First-principles data

compound  symmetry  case  theory  γ_surf [J/m2]
(100) In₃P₂As surface  Imm2, orthorhombic  6.3-Å-thick slab  r2SCAN meta-GGA  0.71